Simulation summary

K3P (tripotassium phosphide) [P6_3/mmc, hexagonal], in the K3As lattice by HSE06@PBE -> theoretical direct band gap 0.722 eV